r2SCAN ΔSCF on r2SCAN+rVV10 geometries gives a surface Hf atom (bonded to 7 O, and to Cl of the adsorbate; 2.0 Å below the adsorbate-free surface's top heavy atom) beside intact adsorbed Si2Cl6 on monoclinic HfO2(-111) hydroxylated to 2.3 bridged and 2.3 terminal OH groups/nm² (surface coverage 0.76 nm⁻²) (remark: its lab check passed, but had no case like this; partly dissociated, with a bond stretched by over 18%; at best metastable, as a reacted form is lower; less sure for a transition metal in a compound) a Hf 4f7/2 binding energy shift relative to the substrate peak of 0.25 eV, an initial-state contribution to the Hf 4f7/2 core-level shift relative to the substrate peak of 0.27 eV and a Hf 4f7/2 core-level shift from the substrate line (final-state part only) of -0.02 eV.